Calculated properties

SevenNet-l3i5 (machine-learned potential) run on monoclinic indium titanium oxide In2Ti2O7 (space group C2/m) finished: K0 = 121 GPa